First-principles data

With HSE06 hybrid DFT, we obtain for a vacancy on the oxygen sublattice next to the hydrogen interstitial in zircon (ZrSiO4) (charge 0, spin 1/2, about Cs symmetry, nucleus: O with 1 Si at 1.62 Å and 2 Zr at 2.12 to 2.25 Å, 4.42 Å from the atom with the most spin, mean of 2 alike) (remark: this charge is never the stable one) an isotropic ¹⁷O HFCC of -15.8 MHz, a ¹⁷O anisotropic hfi parameter (A∥ − a)/2 of -1.74 MHz, a net spin within the atom's Voronoi cell of 0.011 electrons, a net s-electron spin within the atom's projector augmented-wave sphere of 0.002 electrons and a p-orbital spin population in the atom's PAW sphere of 0.007 electrons. With PBEsol on HSE06 geometries, we obtain for a silicon-on-hafnium antisite defect next to a vacancy on the hafnium sublattice in zircon-type HfSiO4 (charge 0, spin 1, about C1 symmetry, nucleus: O with 1 Si at 1.70 Å and 1 Hf at 2.37 Å, with the most spin) an isotropic ¹⁷O HFCC of -8.64 MHz, a ¹⁷O anisotropic hfi parameter (A∥ − a)/2 of -42.9 MHz, an eQV_zz/h at the ¹⁷O nucleus of -8.62 MHz and a net spin within the atom's Voronoi cell of 0.626 electrons. With PBEsol on HSE06 geometries, we obtain for aluminum-site hafnium next to a vacancy on the aluminum sublattice in θ-Al2O3 [No. 12] (charge +1, spin 3/2, on the Al site with 4 O at a mean 1.77 Å and the Al site with 4 O at a mean 1.77 Å, about Cs symmetry, nucleus: O with 3 Al at 1.77 to 1.97 Å, 3.81 Å from the atom with the most spin) (remark: the ground state is unsure) an isotropic ¹⁷O HFCC of -11.6 MHz, a ¹⁷O anisotropic hfi parameter (A∥ − a)/2 of -13.0 MHz, an eQV_zz/h at the ¹⁷O nucleus of 0.92 MHz and a net spin within the atom's Voronoi cell of 0.240 electrons. Calculations on oxygen-site fluorine next to silicon-site hafnium in alpha-quartz SiO2 [No. 154] (charge 0, spin 1/2, about C1 symmetry, nucleus: O with 2 Si at 1.61 to 1.62 Å, 1.61 Å from the atom with the most spin) with PBEsol on HSE06 geometries (remark: this charge is never the stable one) yield an isotropic ¹⁷O HFCC of -28.4 MHz, a ¹⁷O anisotropic hfi parameter (A∥ − a)/2 of -5.07 MHz, an eQV_zz/h at the ¹⁷O nucleus of -5.22 MHz and a net spin within the atom's Voronoi cell of 0.032 electrons. Calculations on hafnium-site aluminum next to oxygen-site sulfur in m-HfO2 (charge 0, spin 1/2, on the O site with 3 Hf at a mean 2.08 Å, about C1 symmetry, nucleus: O with 3 Hf at 2.09 to 2.12 Å, 3.04 Å from the atom with the most spin) with DD-PBE0 on HSE06 geometries (remark: this charge is never the stable one) yield an isotropic ¹⁷O HFCC of -4.70 MHz, a ¹⁷O anisotropic hfi parameter (A∥ − a)/2 of -3.27 MHz, an eQV_zz/h at the ¹⁷O nucleus of 1.70 MHz and a net spin within the atom's Voronoi cell of 0.022 electrons. With HSE06 hybrid DFT, we obtain for lanthanum-site zirconium in A-La2O3 (charge 0, spin 1/2, about Cs symmetry, nucleus: O with 1 Zr at 2.17 Å and 3 La at 2.47 to 2.59 Å, 2.17 Å from the atom with the most spin) (remark: this charge is never the stable one) an isotropic ¹⁷O HFCC of -12.2 MHz, a ¹⁷O anisotropic hfi parameter (A∥ − a)/2 of -1.58 MHz, an eQV_zz/h at the ¹⁷O nucleus of -0.67 MHz, an electric field gradient asymmetry parameter of 0.10, a net spin within the atom's Voronoi cell of 0.018 electrons and a net s-electron spin within the atom's projector augmented-wave sphere of 0.001 electrons. Calculations on hafnium-site rhodium in Hf1 O4 Zr1 [No. 7] (polar orthorhombic phase, Hf and Zr in alternate (001) planes, charge +1, spin 1, about C1 symmetry, nucleus: O with 1 Rh at 1.96 Å and 2 Zr at 2.06 to 2.21 Å, 1.96 Å from the atom with the most spin) with PBEsol on HSE06 geometries yield an isotropic ¹⁷O HFCC of -5.71 MHz, a ¹⁷O anisotropic hfi parameter (A∥ − a)/2 of -4.95 MHz, an eQV_zz/h at the ¹⁷O nucleus of -6.71 MHz and a net spin within the atom's Voronoi cell of 0.055 electrons. Calculations on zirconium-site indium in monoclinic ZrO2 (charge 0, spin 1/2, about C1 symmetry, nucleus: O with 2 Zr at 2.09 to 2.13 Å and 1 O at 2.33 Å, with the most spin) with HSE06 hybrid DFT (remark: a lower, rearranged state exists) yield an isotropic ¹⁷O HFCC of -46.9 MHz, a ¹⁷O anisotropic hfi parameter (A∥ − a)/2 of -101 MHz, an eQV_zz/h at the ¹⁷O nucleus of -12.1 MHz, an electric field gradient asymmetry parameter of 0.28, a net spin within the atom's Voronoi cell of 0.655 electrons and a net s-electron spin within the atom's projector augmented-wave sphere of 0.011 electrons. Calculations on gallium-site iron next to gallium-site zinc in beta-Ga2O3 [No. 12] (charge 0, spin 2, on the Ga site with 4 O at a mean 1.84 Å and the Ga site with 6 O at a mean 2.00 Å, about C1 symmetry, nucleus: O with 1 Fe at 1.75 Å, 1 Zn at 2.03 Å and 1 Ga at 2.05 Å, 1.75 Å from the atom with the most spin) with r2SCAN on HSE06 geometries (remark: in a test radical the isotropic part was over 25% off the all-electron value) yield an isotropic ¹⁷O HFCC of -8.88 MHz and a ¹⁷O anisotropic hfi parameter (A∥ − a)/2 of 7.67 MHz. Calculations on nitrogen-site oxygen next to aluminum-site scandium in Al1 N1 (charge 0, spin 1/2, about C1 symmetry, nucleus: O with 3 Al at 1.84 to 1.96 Å and 1 Sc at 2.14 Å, part of the defect, 2.14 Å from the atom with the most spin) with HSE06 hybrid DFT yield an isotropic ¹⁷O HFCC of -63.1 MHz, a ¹⁷O anisotropic hfi parameter (A∥ − a)/2 of -7.25 MHz, an eQV_zz/h at the ¹⁷O nucleus of 2.14 MHz, an electric field gradient asymmetry parameter of 0.66, a net spin within the atom's Voronoi cell of 0.070 electrons and a net s-electron spin within the atom's projector augmented-wave sphere of 0.007 electrons. With HSE06 hybrid DFT, we obtain for zinc-site silver next to a vacancy on the oxygen sublattice in O1 Zn1 (charge 0, spin 1/2, about Cs symmetry, nucleus: O with 4 Zn at 1.93 to 1.99 Å, 3.13 Å from the atom with the most spin) (remark: this charge is never the stable one) an isotropic ¹⁷O HFCC of -15.7 MHz, a ¹⁷O anisotropic hfi parameter (A∥ − a)/2 of -5.62 MHz, an eQV_zz/h at the ¹⁷O nucleus of -0.90 MHz, an electric field gradient asymmetry parameter of 0.01, a net spin within the atom's Voronoi cell of 0.034 electrons and a net s-electron spin within the atom's projector augmented-wave sphere of 0.002 electrons. With PBEsol on HSE06 geometries, we obtain for arsenic-site oxygen next to arsenic-site selenium in As1 Ga1 (charge +1, spin 1/2, about Cs symmetry, nucleus: O with 3 Ga at 2.01 to 2.02 Å, part of the defect, 2.98 Å from the atom with the most spin) (remark: this charge is never the stable one) an isotropic ¹⁷O HFCC of -109 MHz, a ¹⁷O anisotropic hfi parameter (A∥ − a)/2 of -6.64 MHz, an eQV_zz/h at the ¹⁷O nucleus of 6.24 MHz and a net spin within the atom's Voronoi cell of 0.083 electrons. Calculations on Au on Ge's site in rutile GeO2 [P42/mnm] (charge 0, spin 1/2, about C2h symmetry, nucleus: O with 3 Ge at 1.87 to 1.90 Å, 4.47 Å from the atom with the most spin, mean of 4 alike) with PBEsol on HSE06 geometries yield an isotropic ¹⁷O HFCC of -2.23 MHz, a ¹⁷O anisotropic hfi parameter (A∥ − a)/2 of -1.97 MHz, an eQV_zz/h at the ¹⁷O nucleus of 7.80 MHz and a net spin within the atom's Voronoi cell of 0.011 electrons. Calculations on silicon-site cobalt in sinoite (Si2N2O) (charge -1, spin 2, about C1 symmetry, nucleus: O with 1 Si at 1.59 Å and 1 Co at 1.79 Å, 1.79 Å from the atom with the most spin) with HSE06 hybrid DFT yield an isotropic ¹⁷O HFCC of -20.1 MHz, a ¹⁷O anisotropic hfi parameter (A∥ − a)/2 of -2.80 MHz, an eQV_zz/h at the ¹⁷O nucleus of -3.22 MHz, an electric field gradient asymmetry parameter of 0.33, a net spin within the atom's Voronoi cell of 0.187 electrons and a net s-electron spin within the atom's projector augmented-wave sphere of 0.010 electrons. Calculations on C on O's site next to Ti on In's site in bixbyite In2O3 [Ia-3] (charge +2, spin 1/2, on the In site with 6 O at a mean 2.19 Å, about C1 symmetry, nucleus: O with 1 C at 1.37 Å and 1 Ti at 2.00 Å, 1.37 Å from the atom with the most spin) with PBEsol on HSE06 geometries yield an isotropic ¹⁷O HFCC of -8.01 MHz, a ¹⁷O anisotropic hfi parameter (A∥ − a)/2 of -28.0 MHz, an eQV_zz/h at the ¹⁷O nucleus of -5.12 MHz and a net spin within the atom's Voronoi cell of 0.174 electrons. Calculations on Al on Y's site next to Ge on Y's site in cubic Y2O3 [Ia-3] (charge 0, spin 1/2, on the Y site with 6 O at a mean 2.28 Å and the Y site with 6 O at a mean 2.28 Å, about C1 symmetry, nucleus: O with 3 Y at 2.17 to 2.25 Å, 2.58 Å from the atom with the most spin) with DD-PBE0 on HSE06 geometries (remark: this charge is never the stable one) yield an isotropic ¹⁷O HFCC of -41.8 MHz, a ¹⁷O anisotropic hfi parameter (A∥ − a)/2 of -9.93 MHz, an eQV_zz/h at the ¹⁷O nucleus of -1.85 MHz and a net spin within the atom's Voronoi cell of 0.074 electrons.